a Wulff-shaped particle of tetragonal (P42/nmc) HfO2 (with water at a chemical potential of -1.0 eV from a free molecule's energy at 0 K, from bulk and surface energies alone) was studied in one-shot HSE06 on r2SCAN+rVV10 orbitals and geometries (remark: the same calculation in r2SCAN+rVV10 missed its lab check; rough under about 2 nm), where its equivalent sphere diameter below which it is more stable than the monoclinic (P21/c) phase (at that phase's density) equals 0.73 nm.